Computed values

r2SCAN-L run on As1 In2 Sb1 [Pm] finished: theoretical gap between filled and empty levels = 0.000 eV
TASK run on Ga3AlN4 [Pmm2], Si substituting for N (next to 1 Al and 3 Ga), 1 in 16 finished: theoretical gap between filled and empty levels = 0.435 eV
HSE06 hybrid DFT run on Mo1 S2 Te6 W3 [Pmm2], point defect Sc_W (site 3 of 3), 1 out of 6 finished: theoretical gap between filled and empty levels = 0.000 eV
HSE06 hybrid DFT run on As2 Ir1 La1 [R-3m], point defect V_Ir⁰, supercell size: 32 atoms finished: theoretical gap between filled and empty levels = 0.000 eV